## amorphous In-Ga-Zn oxide (In:Ga:Zn = 2:1:1), O atom (bonded to 2 In and 1 Ga; 2.75 Å from the defect) at an O vacancy holding one H (charge +1; as H on metal; the missing O was bonded to 2 Ga and 1 Zn; nearest metals Ga at 1.8 Å, Zn at 1.9 Å, Ga at 2.6 Å, Ga at 2.7 Å and Ga at 3.7 Å)
LAK on r2SCAN geometries results
remark: such values missed their lab check; a learned potential made the glass
quadrupole coupling C_Q of ¹⁷O: 4.91 MHz

## InGaZnO4 (No. 10), oxygen vacancy defect, Ga and Zn ordered in rows, charge 0, on the O site with 2 Ga at 1.88 to 2.15 Å and 2 Zn at 1.97 Å, atom: Ga with 4 O at 1.95 to 2.19 Å, 1.6 Å from the defect
PBEsol ΔSCF on r2SCAN geometries results
remark: such values missed their lab check, which had only other elements
core-level Ga 2p binding-energy shift (relative to the perfect crystal): -0.34 eV

## freestanding (100)-oriented film of θ-phase Al2O3 (C2/m, 6 cation layers thick), indexed on a 11.8 × 2.9 × 5.6 Å cell, 2×1 cell, with 1 × (O added as a peroxide) on each face per 33 Å² cell
r2SCAN+rVV10 results
remark: the same calculation in HSE06 missed its lab check; the k-mesh can miss a band edge
ionisation energy (from the bulk band edge, mean of both faces): 7.38 eV

## BuPO3H2 adsorbed on dried amorphous SiO2, with strained, exposed Si and 1.4 free OH per nm², molecularly adsorbed at 0.69 per nm²
HSE06-D3//r2SCAN+rVV10 results
remark: the same calculation in r2SCAN+rVV10 missed its lab check; one small patch, and a learned potential made the glass; the surface is metastable, as it has a lower form; at best metastable, as a reacted form is lower in r2SCAN+rVV10
adsorption energy (negative if bound): -2.48 eV

## CO2_ads → CO_ads + O_ads on aluminum-terminated Al3Ti(110)
optB88-vdW//rev-vdW-DF2 results
remark: not checked against measurements
reaction energy (each species adsorbed separately): -1.61 eV

## solution-phase equilibrium [Co(OH)3(H2O)]⁻ ⇄ [Co(OH)4]²⁻ + H⁺ (solvent: water)
PBE0-D3(BJ)/SMD//B3LYP-D4 with no outer waters and a literature proton hydration energy results
remark: the same calculation in ωB97M-V/SMD missed its lab check; the method's mean absolute error on like measurements is 4.1 log units
pKa at 25 °C: 18.5

## Y-substituted polar orthorhombic ZrO2 with Y on 12.5% of cation sites and 3.12% of the O sites vacant to compensate it, fully relaxed Zr28Y4O62 supercell, one special quasi-random structure
HSE06 on r2SCAN+rVV10 geometries results
remark: not checked against measurements; a more distorted form of the stress-free polar phase is lower
theoretical band gap (counting any defect levels): 4.96 eV

## F atom loss from gaseous Si(SiH3)F3 to form Si(SiH3)F2
CCSD(T)//ωB97X-D3(BJ) results
remark: not checked against measurements
bond dissociation energy at 0 K: 6.91 eV

## Au(100) surface carrying 5.9 adsorbed bromine atoms per nm², with no termination before adsorption, removal of one surface atom as AuBr(g), 1.34 nm² slab cell
r2SCAN+rVV10 results
remark: not checked against measurements; an upper bound
removal energy (at the easiest site found, with any ligands taken from the surface): 3.70 eV

## MoCl5 adsorbed on the Mo-precovered (19.4 nm⁻²), Si-terminated (112) surface of tetragonal MoSi2, slab cell with a surface area of 1.24 nm²
rev-vdW-DF2 results
remark: this method missed its lab check on clean surfaces; the surface itself rearranges; the layer rearranges into a lower form than its reference; an adsorbed state may be short-lived; it may split as it lands
adsorption energy (negative if bound): -8.25 eV

## 1T-TiTe2 (P-3m1), r2SCAN structure
PBEsol results
remark: without dispersion, so weakly bound layers or chains may lie too far apart; the lattice has imaginary phonons at 295 K in one or more functionals
mean Fermi velocity: 4.29 ×10⁵ m/s

## EtOH adsorbed on bare Si(100), with buckled dimers (p(2×2)), molecularly adsorbed at 0.85 per nm²
HSE06-D3//r2SCAN+rVV10 results
remark: the same calculation in r2SCAN+rVV10 missed its lab check
adsorption energy (negative if bound): -1.29 eV

## Ir(111)-(2×2) with 0.25 ML of O in fcc sites, Cl atom (bonded to Si; one of 3 alike) of intact adsorbed SiCl4, 0.98 nm⁻² coverage
r2SCAN+rVV10 results
remark: at best metastable, as a reacted form is lower
bond length Cl-Si: 2.01 Å
height above the adsorbate-free surface's top heavy atom: 2.6 Å

## VCp2 adsorbed on bare Cu(111), molecularly adsorbed at 1.14 per nm²
vdW-DF2 results
remark: the same calculation in r2SCAN+rVV10 missed its lab check
adsorption energy (negative if bound): -0.47 eV

## a-Si3N4 with 4.3 NH2/nm² and 4.3 NH/nm², tetrakis(dimethylamido)hafnium adsorbed on a full inhibitor layer of 2,2,6,6-tetramethyl-3,5-heptanedione (enol) (bound by Hthd + NH2* → C11H19O2* + NH3; 1.7 per nm²), less one molecule per cell,, in-plane cell area 1.16 nm²
transition-state theory on ωB97M-V//r2SCAN+rVV10 results
remark: not checked against measurements; one patch of a glass that a learned potential made; the reference layer relaxed to a lower form; the slab has a lower form; with estimated vibrations
Arrhenius activation energy of molecular desorption (250 °C): 1.06 eV
log10 of the rate constant of molecular desorption in s⁻¹ (150 °C): 6.4
log10 of the rate constant of molecular desorption in s⁻¹ (250 °C): 8.9
log10 of the rate constant of molecular desorption in s⁻¹ (350 °C): 10.5

## Ta2N (No. 162), vacancy-assisted silicon migration, on the Ta sublattice, in a pair with one Ta vacancy
PBEsol on r2SCAN geometries results
remark: the same calculation in r2SCAN missed its lab check
activation energy of diffusion at a fixed vacancy concentration: 2.54 eV